PBE gives HfMoNb₂Si₄ (Pmmm) (20 GPa) an a-axis lattice constant of 3.488 angstrom, a unit cell dimension b of 4.458 angstrom, a c of 7.392 angstrom, a mass density of 8.272 g/cm3, a mean nearest-neighbour distance of 2.525 angstrom and an average nearest-neighbor distance at the 12-coordinate Mo site of 2.735 angstrom.